{"formula": "SnNiCuAg", "case": "thin film exposing the (110) face, about 9 Å thick, with In for the outermost Sn", "xc": "r2SCAN+SOC", "remark": "doubtful", "electronic DOS in a window of about ±0.2 eV centered on the Fermi energy [states/eV per atom]": 0.493}
{"formula": "PbSiGe2", "sg": "Cm", "case": "(010) surface, 6.3 Å film", "xc": "r²SCAN", "electronic DOS in a window of about ±0.2 eV centered on the Fermi energy [states/eV per atom]": 0.295}
{"formula": "tetragonal FeAgAs", "sg": "P4/nmm", "case": "(001) slab, 18.3 Å film", "xc": "PBEsol", "remark": "doubtful", "electronic DOS in a window of about ±0.2 eV centered on the Fermi energy [states/eV per atom]": 0.494}
{"formula": "fluorite-type nickel disilicide", "xc": "PBE", "electronic DOS in a window of about ±0.2 eV centered on the Fermi energy [states/eV per atom]": 0.293, "average Fermi velocity [10⁵ m/s]": 6.761}
{"formula": "orthorhombic NbHfC2", "sg": "Pmmn", "case": "(010) slab, 4.6 Å film", "xc": "WC", "electronic DOS in a window of about ±0.2 eV centered on the Fermi energy [states/eV per atom]": 0.410}
{"formula": "Co", "sg": "Fm-3m", "case": "(111) surface, 10.2 Å film", "xc": "PBE", "electronic DOS in a window of about ±0.2 eV centered on the Fermi energy [states/eV per atom]": 1.135, "spin polarization near EF [%]": -73.77, "highest spin magnetic moment among all atomic sites [μ_B]": 1.765}
{"formula": "MnP-type chromium monophosphide", "case": "(100) slab, 8.0 Å film", "xc": "PBEsol", "remark": "doubtful", "electronic DOS in a window of about ±0.2 eV centered on the Fermi energy [states/eV per atom]": 0.902, "highest spin magnetic moment among all atomic sites [μ_B]": 1.410}
{"formula": "HfNbN2", "sg": "C2/m", "xc": "r²SCAN", "electronic DOS in a window of about ±0.2 eV centered on the Fermi energy [states/eV per atom]": 0.326}
{"formula": "LaPd2In", "sg": "P63/mmc", "case": "(10-10) surface, 4.0 Å film", "xc": "PBE", "electronic DOS in a window of about ±0.2 eV centered on the Fermi energy [states/eV per atom]": 0.721}
{"formula": "monoclinic MoTaSe4", "sg": "Cm", "xc": "r2SCAN+rVV10", "electronic DOS in a window of about ±0.2 eV centered on the Fermi energy [states/eV per atom]": 0.505}
{"formula": "hexagonal PtNi", "sg": "P-6m2", "case": "(11-20) slab, 5.4 Å film", "xc": "vdW-DF-cx", "electronic DOS in a window of about ±0.2 eV centered on the Fermi energy [states/eV per atom]": 1.951, "spin polarization near EF [%]": -66.74, "highest spin magnetic moment among all atomic sites [μ_B]": 0.877}
{"formula": "delta′-niobium mononitride", "sg": "P63/mmc", "case": "(11-20) slab, 9.0 Å film", "xc": "r2SCAN+D3(BJ)", "electronic DOS in a window of about ±0.2 eV centered on the Fermi energy [states/eV per atom]": 0.313}